First-principles data

Crystal  Space group  Functional  Remark  E_f [eV/atom]
tetragonal MnFe2Pt  I4/mmm  r2SCAN  not the ground state  -0.2